Simulation summary

r²SCAN+rVV10 with HSE06 band edges run on R-3m Sb2Te3(0001) on Fm-3m ThO2(111) finished: VBO (Sb2Te3 − ThO2) = 2.07 eV, CBO (Sb2Te3 − ThO2) = -3.75 eV
r²SCAN+rVV10 run on P63/mmc V2AlC(0001) on P-3m1 Sb2Te(0001) finished: separation work = 2.01 J/m2, shortest interatomic distance across the interface = 2.54 angstrom, contact potential difference (CPD) = 0.567 eV
r²SCAN+rVV10 with HSE06 band edges run on BaSiO3(001) [P212121]/CaS(100) [Fm-3m] stack finished: VBO (BaSiO3 − CaS) = -2.16 eV, CBO (BaSiO3 − CaS) = 0.907 eV
DFT (r2SCAN) run on hafnium gallium carbide (Hf5Ga2C3) in R-3m finished: V/N = 15.5 Å^3/atom